DFT (r2SCAN) gives a (001)-oriented V₂Au surface (#12) (d_slab = 17.7 Å) a work function Φ of 4.6 eV.